DFT results

At the r²SCAN+rVV10 level, the Y2PdAg (110) surface [P4/mmm, #123] (d_slab = 9.9 Å) shows a theoretical E_gap of 0.0 eV.

According to HSEsol, the SrMg2F6 (11-20) surface [P-31m, #162] (d_slab = 5.2 Å) has a theoretical E_gap of 8.3 eV.

According to DFT (LDA), the Ag3PSe4 (100) surface [Pmn21, #31] (d_slab = 11.8 Å) has a theoretical E_gap of 0.7 eV.

At the DFT (r2SCAN) level, the La2ZnRhO6 (010) surface [P21/c, #14] (d_slab = 8.5 Å) shows a theoretical E_gap of 0.2 eV.

At the B3LYP level, PdPtAg2O4 [P2/m, #10] shows a theoretical E_gap of 1.4 eV.

At the hybrid DFT (HSE06) level, the beryllium diphosphide (001) surface [P41212, #92] (d_slab = 12.7 Å) shows a theoretical E_gap of 2.1 eV.

According to DFT-PBEsol, Cr2GaC [R-3m] has a theoretical E_gap of 0.0 eV. Experimentally, Cr2GaC (Cr2AlC type, P63/mmc) has a band gap of 0 eV (a metal, no gap).

According to hybrid DFT (HSE06), the Ir2Cu3Al3 (11-20) surface [P3m1, #156] (d_slab = 6.2 Å) has a theoretical E_gap of 0.0 eV.